{"formula": "HfRh4Ag2Si", "sg": "P4/mmm", "case": "in the HfRh4Zn2Si lattice", "xc": "WC", "mean density of states in a window of roughly ±0.2 eV centred on EF [states/eV per atom]": 0.566}
{"formula": "Cu3Co4Ni5", "sg": "Pmm2", "xc": "EAM (force field)", "lowest optical-branch frequency at the BZ center (negative for an imaginary mode) [1/cm]": 103.9}
{"formula": "rutile NiO2", "xc": "LDA", "magnetization M [μ_B/atom]": 0.17}
{"formula": "YCuS2", "sg": "P3m1", "xc": "PBEsol", "lowest optical-branch frequency at the BZ center (negative for an imaginary mode) [1/cm]": 95.51, "mean electronic dielectric constant ε∞": 9.109, "direction-averaged n(0)": 3.018}
{"formula": "V5Co6Si", "sg": "Cmmm", "xc": "r2SCAN", "calculated density [g/cc]": 7.490, "nearest-neighbor distance averaged over all atoms [Å]": 2.451, "cell length a [Å]": 4.035, "unit-cell parameter b [Å]": 12.13, "cell length c [Å]": 5.766, "average of the 8 shortest interatomic distances from the Co site [Å]": 2.482}
{"formula": "Ag3RhCo6", "sg": "P3m1", "case": "in the Ir3RhCo6 lattice", "xc": "r2SCAN", "mean density of states in a window of roughly ±0.2 eV centred on EF [states/eV per atom]": 0.669, "spin polarisation near the Fermi level [%]": -54.38, "maximum local spin moment [Bohr magnetons]": 1.973}
{"formula": "corundum-type Mg4Ta2O9", "sg": "P-3c1", "case": "+1% biaxial strain in the (11-20) plane", "xc": "PBEsol", "me* [m₀]": 1.18}
{"formula": "InBi2", "sg": "P6/mmm", "case": "[1-100] axis strained uniaxially by +0.8%", "xc": "PBEsol", "remark": "doubtful", "average Fermi velocity [10⁵ m/s]": 10.36}